First-principles data

Cu (111), bare, reaction [C4H9S]* + Ta(NMe2)5 → NMe2* + [C4H9S]Ta(NMe2)4 (Ta(NMe2)5 = pentakis(dimethylamido)tantalum) at a full inhibitor layer of butanethiol (bound by BuSH → C4H9S* + ½ H2; 6.1 per nm²), less one molecule per cell,, in-plane cell area 1.48 nm², pressure of the gas 10 Pa; transition-state theory on optB88-vdW//r2SCAN+rVV10 (remark: not checked against measurements; a surface atom is drawn up, over an unknown barrier; an inhibitor lifts off the surface, over an unknown barrier; from a constrained structure, not a true saddle; includes a rearrangement of the surface; the top may be a constrained point on the way into the layer; with estimated vibrations); Arrhenius activation energy of the reaction from the adsorbed state at 250 °C: 2.25 eV; decadic logarithm of the rate coefficient in s⁻¹ for reaction out of the adsorbed state at 250 °C: -7.6; log10 of the reaction probability per surface collision at 250 °C: -20.6
F at the (11-21)[1-100] symmetric tilt grain boundary in hcp Ru, substituting for Ru, 4.77 solute atoms per nm²; r2SCAN meta-GGA (remark: the solute changed the boundary's structure); smallest distance between an fluorine atom and any ruthenium atom: 2.19 Å; QTAIM (Bader) atomic charge of the F solute: -0.71 e; increase in normal expansion over the pure, solute-free grain boundary: -0.09 Å
normal spinel MgAl₂O₄, substitutional B on the O site; HSE06 hybrid DFT (remark: this charge state isn't settled); distance between B and its nearest neighbor O in the +5 charge state: 1.37 Å; off-centre displacement of the B atom at charge +5: 2.78 Å; distance between B and its nearest neighbor O in the +3 charge state: 1.41 Å; off-centre displacement of the B atom at charge +3: 1.54 Å; distance between B and its nearest neighbor O in the +2 charge state: 1.54 Å; off-centre displacement of the B atom at charge +2: 1.40 Å
zinc-blende AlAs [F-43m], Sn on Al's site, charge +1, no free-carrier scattering, 1e20 defects/cm³; r2SCAN + T-matrix and Boltzmann transport (remark: this method missed its lab check on dopants that give free carriers; the defect's scattering is probably a little low); mean phonon scattering rate at 0.5 THz due solely to defect-induced IFC changes: 0.00090 ns⁻¹; mean phonon scattering rate at 1 THz due solely to defect-induced IFC changes: 0.026 ns⁻¹; mean phonon scattering rate at 1.5 THz due solely to defect-induced IFC changes: 0.19 ns⁻¹; mean phonon scattering rate at 2 THz due solely to defect-induced IFC changes: 0.93 ns⁻¹; mean phonon scattering rate at 3 THz due solely to defect-induced IFC changes: 17 ns⁻¹; mean phonon scattering rate at 4 THz due solely to defect-induced IFC changes: 7.1 ns⁻¹
reaction acac* → CH3CCHC(CH3)O* + O* on Al-terminated RuAl(100), acac: acetylacetonate; optB88-vdW//rev-vdW-DF2 (remark: not checked against measurements); energy of reaction with all species adsorbed separately: -0.24 eV
solid Zr(C5Me5)(BH4)2Cl, molecular crystal, SG P21/c, 4 f.u./primitive cell; rev-vdW-DF2; mean Zr-Cl bond length: 2.423 Å; mean Zr-C bond length: 2.502 Å; mean Zr-B bond length: 2.346 Å; smallest intermolecular B–H separation: 2.83 Å; smallest intermolecular Cl–H separation: 2.84 Å; smallest intermolecular C–B separation: 3.52 Å
monoclinic (P21/c) ZrO2 with Ce on 12.5% of the cation sites, with the dopants clustered on neighbouring sites, stress-free, Zr28Ce4O64 cell; DFT-LDA; smallest pseudocubic lattice constant: 5.142 Å; intermediate pseudocubic lattice parameter: 5.221 Å; largest pseudocubic lattice parameter: 5.279 Å
Pca2₁ Hf₀.₅Zr₀.₅O₂ with 18.8% Gd on cation sites, compensated by vacancies on 4.69% of O sites, fully relaxed, single Hf₁₃Zr₁₃Gd₆O₆₁ SQS; r2SCAN+rVV10 (remark: the polar phase is strongly distorted; a more distorted form of the stress-free polar phase is lower); unit-cell volume per cation site: 34.78 Å3; average polar anion displacement relative to the fluorite structure: 0.227 Å
gas-phase reaction B(SiMe3)3 → B(SiMe3)2 + SiMe3; a collision-limit estimate on ωB97M-V//PBE0-D3(BJ) (remark: not checked against measurements); log10 of an upper bound on the high-pressure rate constant in s⁻¹ at 200 °C: -18.2; log10 of an upper bound on the high-pressure rate constant in s⁻¹ at 300 °C: -11.4; log10 of an upper bound on the high-pressure rate constant in s⁻¹ at 400 °C: -6.6
amorphous mixed oxide of indium, gallium and zinc in the atomic proportions 5:1:3, O vacancy (charge +1; the missing O was bonded to 2 In and 2 Zn; nearest metals Zn at 1.7 Å, In at 2.1 Å, In at 2.2 Å, Zn at 2.9 Å and Zn at 3.4 Å); r2SCAN meta-GGA (remark: not checked against measurements; a learned potential made the glass; the structure isn't a minimum in HSE06; it may ionize in a larger cell; this form is never the stable one in HSE06); rms width of the whole ESR spectrum from In, Ga and H hyperfine coupling: 151.8 mT; overall ESR hyperfine broadening from In, Ga and H nuclei (standard deviation σ, single dominant nucleus excluded): 28.6 mT; spin participation number divided by the number of atoms in the cell (N ≈ 170): 0.091
gas-phase dissociation SnMe2(iPr) → SnMe2 + iPr; r2SCAN-D4//ωB97X-D3(BJ) (remark: not checked against measurements); bond dissociation energy (BDE) at 0 K: 1.25 eV
HfO2 [Pca21], C on Hf's site; r2SCAN with HSE06 band edges (remark: a further charge may be stable); minimum stable charge q_min: -4 e
AlN, substitutional C on the Al site, charge +2, spin 1/2, about Cs symmetry, nucleus: Al with 4 N at 1.85 to 2.04 Å, 5.15 Å from the atom with the most spin, mean of 2 alike; PBEsol on HSE06 geometries; ²⁷Al nuclear quadrupole coupling constant (NQCC): 12.0 MHz; net spin within the atom's Voronoi cell: 0.000 electrons
gas-phase NH₂⁺ formation via e⁻ + ReO(NH₂) → ReO + NH₂⁺ + 2e⁻; ωB97M-V//ωB97X-D3(BJ) (remark: not checked against measurements; a ground state's spin is unsure; lacks the spin-orbit correction); thermochemical onset at 0 K: 15.32 eV
substitutional Mo on the W site with an adjacent H adatom in freestanding single-layer 2H-WS₂; HSE06 hybrid DFT (remark: the same atoms are lower as another defect; such values missed their lab check); (+/0) level relative to the valence band maximum: 1.08 eV; (+/0) level's depth below the conduction band minimum: 1.28 eV; vacuum-aligned ε(+1/0): -5.03 eV
wurtzite GaN with 25% Sc on the cation sublattice, (0001) epitaxial film, -3% biaxial strain, alloy modeled by one Ga₃₆Sc₁₂N₄₈ SQS; r2SCAN+rVV10 (remark: this method missed its lab check); optical dielectric constant normal to the c-axis: 5.57; ε∞ (E ∥ c): 5.84
a regular Al-O bond near the interface of Al2O3 on cation-terminated In0.5Ga0.5As(001), 1.3 Å into the amorphous Al2O3 from interface 1, the upper cation-terminated (001) face of In0.5Ga0.5As against Al2O3, total charge 0, reaction: among the atoms of Al-O + H2, a step that breaks Ga-O, O-Al, O-Al and H-H and forms Ga-H, In-O and O-H; r2SCAN+rVV10 (remark: one path at one site in one model; the start differs between HSE06 and r2SCAN; not checked against measurements); energy of reaction (final minus initial state): 0.87 eV
asymmetric 45° (3̄ 0 1̄)/(5 3̄ 4) interface in a bicrystal of C11b WSi₂; r2SCAN meta-GGA; radius of the largest sphere containing no nuclei: 2.30 Å
the gas-phase reaction SiCl(CH3)3 → Si(CH2)(CH3)2 + HCl; r2SCAN+rVV10//PBE0-D3(BJ) (remark: the same calculation in ωB97M-V missed its lab check on main-group barriers; the saddle lies below the separated products); ΔH‡ at 298 K for one step: 292.9 kJ mol⁻¹
gaseous RuF2(CO), name: carbonyldifluororuthenium; ωB97M-V//ωB97X-D3(BJ) (remark: the singlet is spin-contaminated, so the true gap may differ much); Eel(S = 0) − Eel(S = 1): 0.19 eV
amorphous mixed oxide of indium, gallium and zinc in the atomic proportions 4:2:3, O atom (bonded to 2 In, 1 Ga and 1 Zn; 2.86 Å from the defect) at an O vacancy holding two H (charge +2; as one H on metal and a hydroxyl; the missing O was bonded to 1 In, 1 Ga and 2 Zn; nearest metals Ga at 1.8 Å, Zn at 2.1 Å, In at 2.5 Å, Zn at 2.9 Å and Zn at 3.5 Å); LAK on r2SCAN geometries (remark: such values missed their lab check; a learned potential made the glass; the sign means little, as η is near 1); C_Q(¹⁷O): 2.80 MHz
aqueous cleavage of the Si-O bond of Si(CH3)-O at a corner of the cage Si4O6, whose other corners bear H (a cluster model of a low-k organosilicate) by OH⁻, associative pathway, 3 additional explicit waters, etchant concentration 1 mol/L; r2SCAN-D4/SMD//B3LYP-D4 (remark: this method missed its lab check); ΔGRC relative to isolated reactants (T = 25 °C): 37.3 kJ mol⁻¹; first transition-state free energy referenced to the reactants at infinite separation (silicon–oxygen bond formation, 25 °C): 47.9 kJ mol⁻¹; ΔG(separated reactants → intermediate adduct) at 25 °C: 5.5 kJ mol⁻¹; Gibbs free energy change ΔG on going from the separated reactants to the second TS (Si–O scission) at 25 °C: 7.8 kJ mol⁻¹; ΔG(separated reactants → product complex) at 25 °C: -89.2 kJ mol⁻¹
the intermediate in the aqueous oxidation of the Si-Si bond of Si(SiH3)2(OH)-SiH3 (a cluster model of silicon) by H2O2 with NH3, 3 further explicit waters, etchant at 1 mol/L, its parts already together, multistep oxidation; at this point: adduct; ωB97M-V/SMD//B3LYP-D4; Si–Si(leaving group) Wiberg bond index: 0.92; IAO charge on the central Si atom: 0.58 e; IAO charge on the leaving Si: 0.32 e
ZnInGaO₄ [#160], Ag in an interstitial position, under the most favourable growth conditions for the dopant, Δμ_Ag = 0 eV relative to the elemental phase; r2SCAN with HSE06 band edges (remark: a lower state may be missing; not checked against measurements); formation energy E_f of the defect with charge +2 for a Fermi level at the top of the valence band: 0.30 eV; formation energy E_f of the defect with charge +1 for a Fermi level at the top of the valence band: 1.20 eV; midgap formation energy: 2.71 eV
W(110) with 5.3×10¹⁴ cm⁻² Cl adsorbed on the terrace, etch step *WOCl2 + *Cl → WOCl3(g) (the W is an adatom, and takes Cl from the terrace), 1.13 nm² supercell; RPBE//r2SCAN+rVV10 (remark: not checked against measurements); reaction energy with the products still adsorbed: 0.43 eV; reaction energy with the product kept adsorbed in its lowest-energy geometry found: -0.03 eV
Pca2₁ Hf₀.₅Zr₀.₅O₂ with 18.8% Al on cation sites, compensated by vacancies on 4.69% of O sites, at zero stress, single quasirandom Hf₁₃Zr₁₃Al₆O₆₁ supercell without domain walls, tensor axes: 1 long axis, 3 along P (P = 0 in fluorite); r2SCAN+rVV10 (remark: not checked against measurements); C44: 80 GPa; C55: 70 GPa; C66: 91 GPa
the (012) twin boundary in monoclinic ZrO2; r2SCAN meta-GGA (remark: not checked against measurements; a lower structure may exist; may depend on the cell's size); W_sep (work of separation): 1.91 J/m^2
amorphous hydrogenated silicon carbonitride (a-SiCN:H) containing 39 at.% hydrogen (Si₃₆N₂₂C₂₈H₅₄ model), one Xe atom, one amorphous cell, at the diffusion path's bottleneck, nearest atom 2.03 Å from its center in the gas-free matrix, minimum penetrant–matrix distance Xe–H 2.32 Å; r2SCAN on r2SCAN+rVV10 geometries (remark: not checked against measurements; the glass is a bond-switching model); overall permeation barrier along the optimal minimum-energy path (MEP) through the glass, referenced to the isolated gas species: 1.91 eV; activation energy for diffusion, from the most stable site to the top of the easiest path through the glass: 1.30 eV
the gas-phase dissociative ionization e⁻ + WPhCl5 → WCl5⁺ + Ph + 2 e⁻; B2GP-PLYP-D3(BJ)//ωB97X-D3(BJ) (remark: not checked against measurements); thermochemical onset at 0 K: 10.23 eV
Al3Nb [I4/mmm], antisite disorder, D022 structure, long-range order parameter 0.50, where 1 is ordered and 0 random, atoms at rest, averaged over directions; PBEsol + Kubo-Greenwood (remark: not checked against measurements; unreliable and perhaps mostly an artifact, as the method gives even the perfect crystal a sizable resistivity; the host has few or slow carriers, so it may be off severalfold; a cell changed shape, which a film might not allow); ρ_res: 160 μΩ-cm
aqueous cleavage of the B-O bond of [B(OH)F2-OSiH3]⁻ (a cluster model of borosilicate glass) by water, 3 further explicit waters, in pure water, dissociative path; ωB97M-V/SMD//B3LYP-D4 (remark: this method missed its lab check; the change with temperature is unreliable; rough, as its top isn't a saddle); free energy of activation ΔG_act (80 °C, max. rise from reactants or any prior minimum): 116.6 kJ mol⁻¹; log10(k_Eyring/s⁻¹) per bond at 80 °C in pure water: -4.4; free energy of activation ΔG_act (160 °C, max. rise from reactants or any prior minimum): 129.0 kJ mol⁻¹; log10(k_Eyring/s⁻¹) per bond at 160 °C in pure water: -2.6
a free-standing (110) film of 4 cation layers cut from rutile (P42/mnm) GeO2, 2×1 cell, with 2 × (O replaced by 2 F) on each face per 36 Å² cell; PBEsol on r2SCAN+rVV10 geometries (remark: not checked against measurements); surface formation energy (mean of both faces, relative to the crystal and free HF and H2O at 0 K): 0.04 J/m^2; energy relative to the bulk rutile (P42/mnm) phase and free HF and H2O at 0 K: 11.3 meV per cation; substitution energy per O replaced with 2 F, relative to the clean slab, with HF as reactant and H₂O as by-product (negative if exothermic): -1.071 eV; absolute vacuum-level difference between the two surfaces: 0.00 eV